Relaxed structures from a DFT study of P at the Σ13 (320)[001] symmetric tilt grain boundary in fcc Cu

They can include metastable forms and reference structures, such as a clean host or a free molecule. Learned potentials proposed many of the starting structures, and made any amorphous part.

A periodic cell (Cu149P), relaxed in r2SCAN with the first 24 atoms held:
150
Lattice="5.3635 6.4461 0 -5.3635 6.4461 0 0 0 25.2424" pbc="T T T"
Cu -1.787 2.502 0
Cu 1.788 2.502 0
Cu -3.575 6.273 0
Cu 0 6.273 0
Cu 3.576 6.273 0
Cu 0 8.948 0
Cu -1.787 4.928 1.133
Cu 1.788 4.928 1.133
Cu 0 11.374 1.133
Cu 0 1.008 1.271
Cu -1.787 7.453 1.271
Cu 1.788 7.454 1.271
Cu 0 3.432 1.736
Cu -1.787 9.878 1.736
Cu 1.788 9.878 1.736
Cu 0 3.432 23.506
Cu -1.787 9.878 23.506
Cu 1.788 9.878 23.506
Cu 0 1.008 23.971
Cu -1.787 7.453 23.971
Cu 1.788 7.454 23.971
Cu -1.787 4.928 24.109
Cu 1.788 4.928 24.109
Cu 0 11.374 24.109
Cu -3.575 5.947 2.45
Cu 0.001 5.944 2.454
Cu 3.576 5.945 2.453
Cu -3.575 8.445 2.716
Cu 0.002 8.444 2.715
Cu 3.574 8.444 2.715
Cu -1.788 4.415 3.439
Cu 1.788 4.415 3.443
Cu 0.002 10.862 3.44
Cu 0 0.497 3.812
Cu -1.786 6.943 3.813
Cu 1.789 6.941 3.816
Cu -0.002 2.945 4.283
Cu -1.786 9.392 4.283
Cu 1.788 9.389 4.293
Cu -3.574 5.423 4.879
Cu 0 5.419 4.889
Cu 3.578 5.419 4.888
Cu -3.574 7.919 5.255
Cu 0.002 7.914 5.256
Cu 3.575 7.914 5.256
Cu -1.791 3.924 5.862
Cu 1.789 3.922 5.868
Cu 0.006 10.369 5.861
Cu -1.787 6.409 6.303
Cu 1.788 6.399 6.307
Cu 0.002 12.854 6.303
Cu -0.004 2.448 6.756
Cu -1.781 8.894 6.756
Cu 1.788 8.889 6.778
Cu -3.574 4.906 7.356
Cu -0.009 4.89 7.374
Cu 3.587 4.889 7.374
Cu -3.576 7.4 7.723
Cu 0.011 7.389 7.723
Cu 3.566 7.388 7.722
Cu -1.802 3.423 8.353
Cu 1.788 3.416 8.354
Cu 0.017 9.868 8.353
Cu 1.789 5.828 8.791
Cu -1.785 5.888 8.797
Cu 0 12.331 8.798
Cu -0.017 1.953 9.162
Cu -1.77 8.399 9.16
Cu 1.791 8.406 9.212
Cu -3.574 4.437 9.88
Cu -0.072 4.331 9.951
Cu -1.715 10.776 9.951
Cu -0.008 6.861 10.149
Cu 3.586 6.86 10.15
Cu -3.574 6.92 10.159
Cu 1.788 2.968 10.874
Cu -1.935 2.934 11.04
Cu 0.149 9.381 11.039
Cu 1.788 5.331 11.346
Cu -1.814 5.419 11.359
P 1.787 7.688 11.397
Cu 0.028 11.864 11.359
Cu -0.004 1.513 11.469
Cu -1.783 7.961 11.468
Cu -0.023 3.938 12.622
Cu 0 6.61 12.604
Cu 3.577 6.61 12.604
Cu -3.574 6.685 12.627
Cu -1.764 10.385 12.62
Cu 1.79 10.55 12.723
Cu 1.789 8.094 13.587
Cu -0.02 1.561 13.743
Cu -1.766 8.008 13.741
Cu -1.765 5.501 13.904
Cu 1.788 5.464 13.91
Cu -0.021 11.947 13.905
Cu 1.789 3.042 14.35
Cu -1.782 3.074 14.372
Cu -0.003 9.521 14.372
Cu 0.036 6.993 15.043
Cu 3.541 6.993 15.044
Cu -3.574 6.996 15.07
Cu -3.574 4.508 15.342
Cu 0.008 4.487 15.348
Cu 3.568 4.487 15.346
Cu 1.789 8.505 15.98
Cu -0.007 2.057 16.052
Cu -1.779 8.504 16.052
Cu -1.775 5.984 16.432
Cu 1.789 5.974 16.443
Cu -0.011 12.431 16.432
Cu -1.795 3.526 16.9
Cu 1.788 3.516 16.901
Cu 0.009 9.972 16.899
Cu -3.575 7.485 17.5
Cu 0.01 7.485 17.489
Cu 3.567 7.486 17.489
Cu -3.576 4.994 17.878
Cu 0 4.983 17.882
Cu 3.576 4.984 17.881
Cu 1.788 8.967 18.447
Cu -0.004 2.522 18.473
Cu -1.782 8.969 18.473
Cu -0.003 0.035 18.926
Cu -1.782 6.48 18.927
Cu 1.788 6.478 18.93
Cu -1.791 3.987 19.378
Cu 1.788 3.984 19.379
Cu 0.004 10.433 19.377
Cu -3.575 7.971 19.976
Cu 0.005 7.971 19.974
Cu 3.573 7.97 19.973
Cu -3.574 5.474 20.353
Cu 0 5.47 20.355
Cu 3.576 5.471 20.356
Cu 1.789 9.43 20.944
Cu -0.001 2.983 20.954
Cu -1.786 9.429 20.954
Cu -0.001 0.531 21.423
Cu -1.787 6.978 21.424
Cu 1.789 6.976 21.425
Cu -1.789 4.446 21.8
Cu 1.788 4.444 21.8
Cu 0.002 10.892 21.799
Cu -3.575 8.461 22.523
Cu 0.002 8.462 22.522
Cu 3.574 8.461 22.521
Cu -3.576 5.961 22.79
Cu 0 5.961 22.791
Cu 3.576 5.961 22.791

A periodic cell (Cu150P), relaxed in r2SCAN with the first 24 atoms held:
151
Lattice="5.3635 6.4461 0 -5.3635 6.4461 0 0 0 25.2424" pbc="T T T"
Cu -1.787 2.502 0
Cu 1.788 2.502 0
Cu -3.575 6.273 0
Cu 0 6.273 0
Cu 3.576 6.273 0
Cu 0 8.948 0
Cu -1.787 4.928 1.133
Cu 1.788 4.928 1.133
Cu 0 11.374 1.133
Cu 0 1.008 1.271
Cu -1.787 7.453 1.271
Cu 1.788 7.454 1.271
Cu 0 3.432 1.736
Cu -1.787 9.878 1.736
Cu 1.788 9.878 1.736
Cu 0 3.432 23.506
Cu -1.787 9.878 23.506
Cu 1.788 9.878 23.506
Cu 0 1.008 23.971
Cu -1.787 7.453 23.971
Cu 1.788 7.454 23.971
Cu -1.787 4.928 24.109
Cu 1.788 4.928 24.109
Cu 0 11.374 24.109
Cu -0.002 5.949 2.441
Cu -3.575 5.951 2.441
Cu 3.578 5.95 2.44
Cu -3.576 8.447 2.705
Cu 0.001 8.446 2.703
Cu 3.575 8.447 2.703
Cu -1.794 4.422 3.426
Cu 1.789 4.421 3.42
Cu 0.006 10.867 3.425
Cu 0.002 0.503 3.801
Cu -1.788 6.949 3.801
Cu 1.789 6.944 3.796
Cu -0.005 2.952 4.257
Cu -1.782 9.397 4.257
Cu 1.788 9.394 4.265
Cu -3.576 5.436 4.866
Cu -0.006 5.429 4.857
Cu 3.584 5.429 4.856
Cu -3.575 7.93 5.239
Cu 0.007 7.921 5.234
Cu 3.57 7.921 5.233
Cu -1.8 3.937 5.83
Cu 1.789 3.935 5.805
Cu 0.013 10.383 5.83
Cu -1.789 6.425 6.287
Cu 1.789 6.408 6.275
Cu 0.001 12.872 6.285
Cu -0.018 2.46 6.714
Cu -1.769 8.906 6.714
Cu 1.789 8.902 6.737
Cu -3.575 4.928 7.337
Cu -0.012 4.917 7.309
Cu 3.59 4.918 7.309
Cu -3.576 7.419 7.706
Cu 0.017 7.399 7.704
Cu 3.56 7.399 7.703
Cu 1.789 3.448 8.205
Cu -1.808 3.443 8.296
Cu 0.023 9.89 8.295
Cu -1.784 5.895 8.775
Cu 1.789 5.876 8.771
Cu -0.002 12.343 8.774
Cu -0.026 1.962 9.117
Cu -1.758 8.408 9.117
Cu 1.788 8.408 9.164
Cu -0.031 4.409 9.816
Cu 3.61 4.411 9.814
Cu -3.576 4.389 9.891
Cu -3.575 6.845 10.123
Cu 0.008 6.884 10.152
Cu 3.57 6.888 10.15
Cu 1.792 2.999 10.545
Cu -1.79 2.946 10.834
Cu 0.001 9.392 10.834
Cu -1.753 5.348 11.339
Cu 1.79 5.396 11.306
Cu -0.034 11.795 11.339
Cu -0.009 1.431 11.446
Cu -1.777 7.874 11.447
Cu 1.788 7.914 11.484
P 1.787 2.313 12.62
Cu -0.018 3.922 12.625
Cu -3.576 6.403 12.621
Cu 0.014 6.558 12.622
Cu 3.564 6.56 12.62
Cu 1.785 10.296 12.622
Cu -1.769 10.368 12.621
Cu -0.01 1.429 13.794
Cu -1.778 7.876 13.795
Cu 1.788 7.915 13.759
Cu -1.754 5.349 13.904
Cu 1.79 5.398 13.939
Cu -0.035 11.795 13.906
Cu -1.788 2.947 14.41
Cu 0.002 9.393 14.41
Cu 1.788 3 14.695
Cu -3.576 6.846 15.12
Cu 0.007 6.886 15.093
Cu 3.57 6.886 15.091
Cu -3.575 4.389 15.352
Cu -0.032 4.411 15.428
Cu 3.608 4.41 15.429
Cu -0.026 1.962 16.124
Cu -1.761 8.408 16.124
Cu 1.789 8.407 16.079
Cu -1.786 5.897 16.468
Cu 1.79 5.877 16.473
Cu -0.002 12.343 16.469
Cu -1.809 3.444 16.947
Cu 0.022 9.89 16.947
Cu 1.788 3.448 17.037
Cu -3.575 7.42 17.536
Cu 0.016 7.399 17.539
Cu 3.56 7.399 17.539
Cu -3.576 4.928 17.906
Cu -0.014 4.919 17.933
Cu 3.59 4.918 17.933
Cu -0.018 2.46 18.528
Cu -1.769 8.907 18.527
Cu 1.788 8.902 18.506
Cu -1.789 6.427 18.957
Cu 1.788 6.409 18.967
Cu 0.002 12.872 18.957
Cu -1.801 3.937 19.413
Cu 1.788 3.936 19.436
Cu 0.013 10.383 19.413
Cu -3.575 7.931 20.003
Cu 0.007 7.922 20.009
Cu 3.571 7.922 20.009
Cu -3.576 5.437 20.377
Cu -0.007 5.43 20.386
Cu 3.583 5.43 20.386
Cu -0.005 2.953 20.985
Cu -1.782 9.398 20.984
Cu 1.788 9.394 20.978
Cu 0.002 0.504 21.441
Cu 1.789 6.944 21.446
Cu -1.788 6.95 21.442
Cu -1.794 4.423 21.817
Cu 1.789 4.422 21.822
Cu 0.006 10.868 21.817
Cu -3.575 8.447 22.537
Cu 0.001 8.447 22.538
Cu 3.575 8.447 22.539
Cu -3.576 5.952 22.801
Cu -0.002 5.95 22.802
Cu 3.578 5.951 22.802

A periodic cell (Cu150P), relaxed in r2SCAN with the first 24 atoms held:
151
Lattice="5.3635 6.4461 0 -5.3635 6.4461 0 0 0 25.2424" pbc="T T T"
Cu -1.787 2.502 0
Cu 1.788 2.502 0
Cu -3.575 6.273 0
Cu 0 6.273 0
Cu 3.576 6.273 0
Cu 0 8.948 0
Cu -1.787 4.928 1.133
Cu 1.788 4.928 1.133
Cu 0 11.374 1.133
Cu 0 1.008 1.271
Cu -1.787 7.453 1.271
Cu 1.788 7.454 1.271
Cu 0 3.432 1.736
Cu -1.787 9.878 1.736
Cu 1.788 9.878 1.736
Cu 0 3.432 23.506
Cu -1.787 9.878 23.506
Cu 1.788 9.878 23.506
Cu 0 1.008 23.971
Cu -1.787 7.453 23.971
Cu 1.788 7.454 23.971
Cu -1.787 4.928 24.109
Cu 1.788 4.928 24.109
Cu 0 11.374 24.109
Cu -3.576 5.949 2.441
Cu -0.001 5.944 2.44
Cu 3.577 5.944 2.439
Cu -3.575 8.442 2.7
Cu 0.004 8.44 2.698
Cu 3.572 8.441 2.699
Cu -1.796 4.415 3.423
Cu 1.788 4.409 3.415
Cu 0.008 10.862 3.423
Cu -0.004 0.495 3.796
Cu -1.784 6.941 3.798
Cu 1.789 6.929 3.795
Cu -0.012 2.939 4.247
Cu -1.775 9.385 4.247
Cu 1.788 9.382 4.261
Cu -3.576 5.426 4.859
Cu -0.004 5.411 4.854
Cu 3.581 5.411 4.853
Cu -3.576 7.914 5.221
Cu 0.016 7.9 5.23
Cu 3.561 7.901 5.229
Cu -1.803 3.916 5.824
Cu 1.789 3.915 5.788
Cu 0.016 10.362 5.824
Cu -1.778 6.399 6.277
Cu 1.789 6.375 6.285
Cu -0.01 12.847 6.276
Cu -0.023 2.434 6.69
Cu -1.764 8.88 6.689
Cu 1.788 8.874 6.737
Cu -3.577 4.895 7.315
Cu -0.018 4.888 7.319
Cu 3.595 4.888 7.319
Cu -3.577 7.362 7.663
Cu 0.022 7.369 7.704
Cu 3.555 7.371 7.702
Cu 1.79 3.44 8.15
Cu -1.814 3.411 8.296
Cu 0.026 9.857 8.296
Cu -1.779 5.856 8.768
Cu 1.789 5.865 8.793
Cu -0.009 12.302 8.768
Cu -0.05 1.921 9.084
Cu -1.738 8.366 9.083
Cu 1.788 8.38 9.178
Cu -3.577 4.41 9.829
Cu -0.043 4.331 9.9
Cu -1.743 10.777 9.899
Cu -3.576 6.871 10.127
Cu -0.019 6.836 10.157
Cu 3.595 6.837 10.156
P 1.787 2.834 10.299
Cu -1.913 2.948 10.881
Cu 0.125 9.394 10.884
Cu -1.851 5.417 11.324
Cu 0.063 11.862 11.326
Cu -0.02 1.542 11.441
Cu 1.789 5.23 11.377
Cu -1.769 7.988 11.44
Cu 1.788 7.747 11.473
Cu 1.787 2.864 12.483
Cu -0.044 6.552 12.62
Cu 3.621 6.552 12.62
Cu -3.576 6.656 12.63
Cu -0.331 3.985 12.711
Cu -1.459 10.433 12.713
Cu 1.788 10.37 12.662
Cu 1.789 7.872 13.744
Cu -0.011 1.581 13.768
Cu -1.776 8.028 13.768
Cu 1.789 5.325 13.887
Cu -1.866 5.476 13.951
Cu 0.079 11.922 13.953
Cu -1.869 2.991 14.44
Cu 0.084 9.438 14.439
Cu 1.789 2.987 14.754
Cu -0.008 6.907 15.077
Cu 3.586 6.906 15.078
Cu -3.574 6.956 15.112
Cu -0.06 4.433 15.391
Cu 3.638 4.433 15.391
Cu -3.575 4.456 15.433
Cu -0.044 1.996 16.125
Cu -1.742 8.443 16.125
Cu 1.789 8.419 16.072
Cu 1.788 5.884 16.439
Cu -1.793 5.935 16.484
Cu 0.007 12.38 16.484
Cu -1.813 3.469 16.962
Cu 0.027 9.914 16.963
Cu 1.788 3.475 17.058
Cu -3.576 7.448 17.54
Cu 0.02 7.417 17.531
Cu 3.558 7.416 17.532
Cu -0.014 4.935 17.923
Cu 3.59 4.935 17.921
Cu -3.575 4.954 17.936
Cu -0.019 2.476 18.531
Cu -1.767 8.922 18.531
Cu 1.789 8.916 18.506
Cu -1.785 6.444 18.963
Cu 1.789 6.419 18.952
Cu 5.361 6.443 18.963
Cu 1.789 3.949 19.444
Cu -1.798 3.95 19.419
Cu 0.01 10.396 19.419
Cu -3.575 7.94 20.009
Cu 0.01 7.932 20.005
Cu 3.567 7.932 20.006
Cu -3.576 5.449 20.387
Cu -0.003 5.44 20.384
Cu 3.58 5.439 20.383
Cu -0.006 2.959 20.986
Cu -1.781 9.404 20.987
Cu 1.788 9.403 20.98
Cu -0.002 0.512 21.445
Cu 1.788 6.95 21.442
Cu -1.785 6.958 21.445
Cu -1.791 4.429 21.818
Cu 1.788 4.426 21.825
Cu 0.004 10.874 21.818
Cu 0.002 8.45 22.539
Cu 3.574 8.45 22.539
Cu -3.575 8.452 22.538
Cu -3.576 5.957 22.804
Cu 0 5.952 22.802
Cu 3.576 5.952 22.802

A periodic cell (Cu149P), relaxed in r2SCAN with the first 24 atoms held:
150
Lattice="5.3635 6.4461 0 -5.3635 6.4461 0 0 0 25.2424" pbc="T T T"
Cu -1.787 2.502 0
Cu 1.788 2.502 0
Cu -3.575 6.273 0
Cu 0 6.273 0
Cu 3.576 6.273 0
Cu 0 8.948 0
Cu -1.787 4.928 1.133
Cu 1.788 4.928 1.133
Cu 0 11.374 1.133
Cu 0 1.008 1.271
Cu -1.787 7.453 1.271
Cu 1.788 7.454 1.271
Cu 0 3.432 1.736
Cu -1.787 9.878 1.736
Cu 1.788 9.878 1.736
Cu 0 3.432 23.506
Cu -1.787 9.878 23.506
Cu 1.788 9.878 23.506
Cu 0 1.008 23.971
Cu -1.787 7.453 23.971
Cu 1.788 7.454 23.971
Cu -1.787 4.928 24.109
Cu 1.788 4.928 24.109
Cu 0 11.374 24.109
Cu -3.574 5.909 2.455
Cu -0.001 5.909 2.458
Cu 3.577 5.909 2.459
Cu -3.575 8.402 2.699
Cu 0.001 8.402 2.698
Cu 3.575 8.402 2.698
Cu -1.792 4.352 3.434
Cu 1.788 4.352 3.438
Cu 0.005 10.798 3.434
Cu 0.003 0.412 3.807
Cu -1.789 6.858 3.807
Cu 1.788 6.856 3.804
Cu -0.002 2.855 4.253
Cu -1.785 9.301 4.253
Cu 1.787 9.3 4.267
Cu -3.574 5.307 4.894
Cu -0.008 5.292 4.893
Cu 3.584 5.291 4.893
Cu -3.575 7.791 5.216
Cu 0.005 7.784 5.213
Cu 3.571 7.784 5.211
Cu -1.793 3.782 5.863
Cu 1.788 3.773 5.863
Cu 0.006 10.228 5.863
Cu -1.774 6.241 6.302
Cu 1.788 6.196 6.272
Cu -0.012 12.685 6.303
Cu -0.012 2.288 6.681
Cu -1.777 8.734 6.681
Cu 1.79 8.734 6.698
Cu -3.574 4.723 7.384
Cu -0.029 4.666 7.426
Cu 3.605 4.665 7.426
Cu -3.575 7.194 7.641
Cu 0.012 7.179 7.657
Cu 3.564 7.178 7.657
Cu -1.842 3.188 8.43
Cu 1.786 3.232 8.37
Cu 0.056 9.635 8.431
Cu -1.796 5.625 8.83
Cu 1.788 5.614 8.827
Cu 0.01 12.069 8.831
P 1.788 8.064 8.931
Cu 0.026 1.709 8.985
Cu -1.814 8.157 8.984
Cu 0.001 4.05 10.115
Cu -3.575 6.717 10.101
Cu -0.012 6.719 10.091
Cu 3.587 6.718 10.092
Cu -1.789 10.496 10.114
Cu 1.79 10.533 10.154
Cu 1.788 8.052 11.146
Cu 0.004 1.531 11.248
Cu -1.79 7.98 11.248
Cu -1.769 5.464 11.373
Cu 1.787 5.463 11.383
Cu -0.017 11.909 11.373
Cu 1.788 3.017 11.833
Cu -1.763 3.029 11.856
Cu -0.022 9.475 11.857
Cu 0.017 6.918 12.541
Cu 3.56 6.918 12.541
Cu -3.574 6.906 12.559
Cu -3.574 4.405 12.821
Cu 0.012 4.406 12.844
Cu 3.564 4.406 12.84
Cu 1.789 8.393 13.503
Cu 0.001 1.943 13.558
Cu -1.787 8.39 13.558
Cu -1.78 5.846 13.923
Cu 1.788 5.85 13.932
Cu -0.006 12.293 13.923
Cu -1.791 3.38 14.404
Cu 1.789 3.379 14.406
Cu 0.006 9.827 14.403
Cu -3.574 7.311 14.991
Cu 0.005 7.315 14.984
Cu 3.573 7.314 14.984
Cu -3.575 4.807 15.383
Cu 0.001 4.804 15.39
Cu 3.576 4.806 15.389
Cu -0.001 2.322 15.975
Cu -1.785 8.769 15.975
Cu 1.788 8.767 15.953
Cu -1.785 6.256 16.425
Cu 1.788 6.256 16.427
Cu 0 12.703 16.424
Cu -1.789 3.759 16.9
Cu 1.788 3.759 16.903
Cu 0.003 10.206 16.899
Cu -3.575 7.71 17.459
Cu 0.002 7.709 17.458
Cu 3.575 7.708 17.458
Cu -3.575 5.203 17.883
Cu 0 5.201 17.886
Cu 3.577 5.202 17.886
Cu -0.001 2.705 18.444
Cu -1.786 9.152 18.444
Cu 1.789 9.151 18.432
Cu 0.001 0.21 18.918
Cu -1.788 6.656 18.92
Cu 1.788 6.654 18.921
Cu -1.789 4.142 19.372
Cu 1.788 4.141 19.372
Cu 0.002 10.589 19.371
Cu -3.575 8.105 19.958
Cu 0.001 8.105 19.957
Cu 3.574 8.104 19.956
Cu -3.576 5.597 20.357
Cu -0.001 5.597 20.357
Cu 3.576 5.597 20.357
Cu -0.001 3.083 20.941
Cu -1.787 9.529 20.942
Cu 1.788 9.529 20.936
Cu -0.001 0.618 21.422
Cu -1.787 7.064 21.423
Cu 1.788 7.064 21.422
Cu -1.789 4.516 21.794
Cu 1.788 4.517 21.793
Cu 0.001 10.962 21.794
Cu -3.576 8.508 22.514
Cu 0.001 8.509 22.515
Cu 3.575 8.508 22.513
Cu -3.576 5.998 22.795
Cu 0 5.998 22.796
Cu 3.575 5.999 22.796

A periodic cell (Cu149P), relaxed in r2SCAN with the first 24 atoms held:
150
Lattice="5.3635 6.4461 0 -5.3635 6.4461 0 0 0 25.2424" pbc="T T T"
Cu -1.787 2.502 0
Cu 1.788 2.502 0
Cu -3.575 6.273 0
Cu 0 6.273 0
Cu 3.576 6.273 0
Cu 0 8.948 0
Cu -1.787 4.928 1.133
Cu 1.788 4.928 1.133
Cu 0 11.374 1.133
Cu 0 1.008 1.271
Cu -1.787 7.453 1.271
Cu 1.788 7.454 1.271
Cu 0 3.432 1.736
Cu -1.787 9.878 1.736
Cu 1.788 9.878 1.736
Cu 0 3.432 23.506
Cu -1.787 9.878 23.506
Cu 1.788 9.878 23.506
Cu 0 1.008 23.971
Cu -1.787 7.453 23.971
Cu 1.788 7.454 23.971
Cu -1.787 4.928 24.109
Cu 1.788 4.928 24.109
Cu 0 11.374 24.109
Cu -3.576 5.95 2.449
Cu 3.577 5.95 2.45
Cu 0 5.952 2.451
Cu -3.576 8.449 2.712
Cu 0.001 8.45 2.711
Cu 3.577 8.449 2.713
Cu -1.787 4.427 3.438
Cu 1.786 4.427 3.437
Cu 0.001 10.868 3.438
Cu 0.001 0.505 3.812
Cu -1.791 6.954 3.811
Cu 1.791 6.954 3.812
Cu 0 2.956 4.28
Cu -1.792 9.402 4.277
Cu 1.792 9.402 4.277
Cu -3.577 5.434 4.879
Cu 0.001 5.439 4.881
Cu 3.579 5.434 4.879
Cu 0 7.933 5.244
Cu -3.58 7.931 5.256
Cu 3.581 7.931 5.257
Cu -1.784 3.942 5.856
Cu 1.786 3.942 5.855
Cu 0.001 10.385 5.857
Cu -1.794 6.427 6.297
Cu 1.794 6.425 6.298
Cu 0.001 12.868 6.31
Cu -1.787 8.916 6.745
Cu 1.789 8.915 6.745
Cu 0.001 2.467 6.761
Cu -3.577 4.924 7.358
Cu 0 4.919 7.353
Cu 3.579 4.924 7.357
Cu -3.577 7.42 7.73
Cu -0.001 7.402 7.706
Cu 3.578 7.418 7.731
Cu -1.782 3.452 8.34
Cu 1.783 3.453 8.34
Cu 0.001 9.913 8.331
Cu -1.793 5.895 8.792
Cu 1.794 5.894 8.793
Cu 0.001 12.392 8.817
Cu -1.797 8.422 9.14
Cu 1.799 8.421 9.139
Cu 0.001 1.991 9.186
Cu -3.552 4.413 9.913
Cu 0 4.405 9.908
Cu 3.555 4.413 9.913
Cu 0 6.866 10.142
Cu -3.524 6.938 10.181
Cu 3.525 6.937 10.183
P 0.002 9.546 10.745
Cu -1.759 2.986 10.933
Cu 1.759 2.986 10.932
Cu -1.78 5.445 11.351
Cu 1.781 5.444 11.35
Cu 0.001 11.84 11.374
Cu 0.001 1.437 11.472
Cu -1.655 8.067 11.478
Cu 1.656 8.065 11.478
Cu -0.002 3.927 12.634
Cu 0 6.562 12.643
Cu -3.539 6.652 12.608
Cu 3.54 6.652 12.609
Cu -1.811 10.415 12.683
Cu 1.81 10.414 12.682
Cu 0.001 1.53 13.741
Cu -1.782 7.95 13.759
Cu 1.781 7.951 13.76
Cu -1.797 5.432 13.907
Cu 1.796 5.433 13.906
Cu 0.002 11.914 13.904
Cu -1.797 3.008 14.355
Cu 1.799 3.008 14.356
Cu 0 9.459 14.402
Cu -3.581 6.939 15.076
Cu 0.001 6.931 15.082
Cu 3.582 6.941 15.076
Cu -3.582 4.444 15.349
Cu 0 4.433 15.339
Cu 3.582 4.445 15.349
Cu 0.001 2.014 16.054
Cu -1.787 8.461 16.065
Cu 1.787 8.461 16.066
Cu -1.789 5.933 16.442
Cu 1.79 5.934 16.443
Cu 0 12.378 16.455
Cu -1.787 3.481 16.905
Cu 1.787 3.482 16.905
Cu -0.001 9.929 16.924
Cu -3.577 7.445 17.508
Cu -0.001 7.446 17.511
Cu 3.578 7.446 17.508
Cu -3.573 4.947 17.889
Cu 0 4.949 17.882
Cu 3.572 4.948 17.89
Cu 0.001 2.489 18.477
Cu -1.789 8.935 18.485
Cu 1.79 8.935 18.485
Cu 0.001 0.002 18.94
Cu -1.788 6.447 18.935
Cu 1.788 6.448 18.935
Cu -1.785 3.957 19.385
Cu 1.785 3.958 19.385
Cu 0 10.405 19.39
Cu -3.576 7.945 19.984
Cu 0 7.945 19.987
Cu 3.577 7.946 19.983
Cu -3.574 5.448 20.36
Cu 0 5.449 20.358
Cu 3.575 5.449 20.361
Cu 0.001 2.964 20.959
Cu -1.788 9.412 20.96
Cu 1.788 9.411 20.961
Cu 0 0.515 21.431
Cu -1.789 6.961 21.429
Cu 1.788 6.961 21.429
Cu -1.786 4.432 21.803
Cu 1.786 4.432 21.803
Cu 0 10.878 21.806
Cu -3.575 8.453 22.527
Cu 0.001 8.454 22.526
Cu 3.575 8.453 22.526
Cu -3.576 5.953 22.792
Cu 0 5.955 22.792
Cu 3.576 5.953 22.793

A periodic cell (Cu149P), relaxed in r2SCAN with the first 24 atoms held:
150
Lattice="5.3635 6.4461 0 -5.3635 6.4461 0 0 0 25.2424" pbc="T T T"
Cu -1.787 2.502 0
Cu 1.788 2.502 0
Cu -3.575 6.273 0
Cu 0 6.273 0
Cu 3.576 6.273 0
Cu 0 8.948 0
Cu -1.787 4.928 1.133
Cu 1.788 4.928 1.133
Cu 0 11.374 1.133
Cu 0 1.008 1.271
Cu -1.787 7.453 1.271
Cu 1.788 7.454 1.271
Cu 0 3.432 1.736
Cu -1.787 9.878 1.736
Cu 1.788 9.878 1.736
Cu 0 3.432 23.506
Cu -1.787 9.878 23.506
Cu 1.788 9.878 23.506
Cu 0 1.008 23.971
Cu -1.787 7.453 23.971
Cu 1.788 7.454 23.971
Cu -1.787 4.928 24.109
Cu 1.788 4.928 24.109
Cu 0 11.374 24.109
Cu 0.001 5.952 2.45
Cu -3.576 5.953 2.451
Cu 3.577 5.952 2.451
Cu -3.575 8.452 2.716
Cu 0 8.452 2.717
Cu 3.576 8.451 2.715
Cu -1.786 4.428 3.439
Cu 1.789 4.429 3.44
Cu 0.002 10.876 3.438
Cu 0.001 0.512 3.816
Cu -1.786 6.957 3.814
Cu 1.789 6.956 3.813
Cu 0 2.962 4.284
Cu -1.786 9.409 4.284
Cu 1.789 9.407 4.282
Cu -3.573 5.444 4.882
Cu 0.002 5.444 4.883
Cu 3.578 5.444 4.883
Cu -3.573 7.941 5.259
Cu 0.001 7.937 5.26
Cu 3.575 7.941 5.259
Cu -1.787 3.952 5.859
Cu 1.79 3.952 5.86
Cu 0.003 10.398 5.854
Cu -1.786 6.439 6.309
Cu 1.79 6.439 6.309
Cu 0.003 12.886 6.309
Cu 0.002 2.48 6.76
Cu -1.783 8.927 6.76
Cu 1.786 8.928 6.759
Cu -3.575 4.938 7.357
Cu 0.002 4.938 7.357
Cu 3.58 4.938 7.358
Cu -3.57 7.433 7.734
Cu 0.001 7.433 7.738
Cu 3.575 7.433 7.733
Cu -1.788 3.464 8.334
Cu 1.793 3.463 8.335
Cu 0.002 9.924 8.333
Cu -1.784 5.916 8.803
Cu 1.789 5.915 8.802
Cu 0.002 12.37 8.806
Cu 0.002 1.986 9.174
Cu -1.78 8.451 9.181
Cu 1.786 8.452 9.18
Cu -3.558 4.447 9.905
Cu 0.001 4.38 9.884
Cu 3.563 4.446 9.907
Cu -3.561 6.935 10.175
Cu 0.004 6.905 10.16
Cu 3.566 6.934 10.174
Cu 0.003 9.497 10.846
Cu -1.818 2.987 10.9
Cu 1.822 2.987 10.903
Cu 0.004 11.899 11.348
Cu -1.769 5.418 11.357
Cu 1.773 5.417 11.358
Cu 0.002 1.528 11.485
Cu -1.737 7.948 11.488
Cu 1.745 7.948 11.488
Cu -0.001 3.894 12.623
Cu -3.579 6.633 12.622
P 0.004 6.551 12.62
Cu 3.584 6.629 12.622
Cu -1.772 10.388 12.622
Cu 1.776 10.389 12.622
Cu -0.001 1.529 13.758
Cu -1.738 7.948 13.755
Cu 1.743 7.947 13.754
Cu -1.77 5.418 13.885
Cu 1.773 5.416 13.886
Cu 0.002 11.899 13.896
Cu -1.82 2.987 14.343
Cu 1.822 2.986 14.34
Cu 0.004 9.497 14.399
Cu -3.562 6.935 15.068
Cu 0.002 6.902 15.082
Cu 3.565 6.934 15.068
Cu -3.559 4.447 15.338
Cu 3.562 4.444 15.338
Cu 0 4.379 15.359
Cu 0.001 1.985 16.07
Cu -1.781 8.451 16.063
Cu 1.785 8.45 16.063
Cu -1.785 5.915 16.44
Cu 1.787 5.915 16.441
Cu 0.002 12.369 16.437
Cu -1.789 3.462 16.911
Cu 1.792 3.462 16.908
Cu 0.002 9.923 16.91
Cu -3.572 7.432 17.51
Cu 0.002 7.432 17.504
Cu 3.573 7.431 17.509
Cu -3.576 4.938 17.886
Cu 0.001 4.937 17.885
Cu 3.578 4.937 17.885
Cu 0.001 2.479 18.484
Cu -1.783 8.926 18.483
Cu 1.786 8.926 18.484
Cu -1.787 6.439 18.934
Cu 1.789 6.438 18.934
Cu 0.001 12.884 18.934
Cu -1.787 3.951 19.384
Cu 1.789 3.952 19.383
Cu 0.001 10.397 19.389
Cu -3.573 7.941 19.984
Cu 0.001 7.937 19.982
Cu 3.576 7.94 19.984
Cu -3.574 5.443 20.36
Cu 0 5.444 20.359
Cu 3.577 5.444 20.36
Cu 0.001 2.961 20.959
Cu -1.786 9.408 20.959
Cu 1.789 9.408 20.96
Cu 0.001 0.512 21.427
Cu -1.787 6.958 21.429
Cu 1.788 6.957 21.428
Cu -1.787 4.429 21.803
Cu 1.788 4.429 21.803
Cu 0.001 10.876 21.804
Cu -3.576 8.452 22.527
Cu 0.001 8.452 22.525
Cu 3.576 8.451 22.527
Cu -3.576 5.953 22.792
Cu 0.001 5.952 22.792
Cu 3.576 5.953 22.791
